First-principles data

r2SCAN run on rhombohedral Mg4TeO7 [R3, no. 146] (remark: doubtful: the cell and its end members may not have kept one structure) finished: energy of mixing from MgO2 and MgTe2 in the Pa-3 structure = 265.6 meV/atom
SCAN run on rhombohedral Mg4Te5O3 [R3, no. 146] (remark: doubtful: it includes the strain energy of another functional's geometry) finished: energy of mixing from MgO2 and MgTe2 in the Pa-3 structure = 102.7 meV/atom